{"compound": "CsTiBr3 (010)", "space_group": "C2/m, monoclinic", "system": "terminated by a half-occupied layer of Br over CsTiBr, from the bulk band edges", "method": "r²SCAN+U+rVV10", "ionisation energy [eV]": 4.83}
{"compound": "C13H14Cl2N2Pb (011)", "space_group": "P2_1/m, monoclinic", "system": "terminated by Cl over PbH, H, C, CH, H, NCl, C2N and CH, from the bulk band edges", "method": "r²SCAN+rVV10", "ionisation energy [eV]": 6.35}
{"compound": "Zn3Sn2O7 (110)", "space_group": "Cmc2_1, orthorhombic", "system": "terminated by O over Zn, from the bulk band edges", "method": "HSE06 hybrid DFT", "ionisation energy [eV]": 8.44}
{"compound": "orthorhombic AgF2 (100)", "system": "terminated by a half-occupied layer of Ag over F, from the bulk band edges", "method": "r2SCAN meta-GGA", "ionisation energy [eV]": 7.30}
{"compound": "Ca4NiO6 (10-11)", "space_group": "R-3c, rhombohedral", "system": "terminated by Ca over O, from the bulk band edges", "method": "HSE06 hybrid DFT", "ionisation energy [eV]": 5.79}
{"compound": "Pd3(AsO4)2", "space_group": "P-1", "system": "(11-1) surface, ending in O over O and As, from the bulk band edges", "method": "HSE06 hybrid DFT", "ionisation energy [eV]": 7.18}
{"compound": "Mg3Ta6O11 (01-11)", "space_group": "P-3m1, trigonal", "system": "terminated by a half-occupied layer of Mg over Ta4O5, from the bulk band edges", "method": "HSE06 hybrid DFT", "ionisation energy [eV]": 4.58}
{"compound": "monoclinic ZrO2 (11-1)", "system": "terminated by O over O and O, from the bulk band edges", "method": "r2SCAN meta-GGA", "ionisation energy [eV]": 7.12}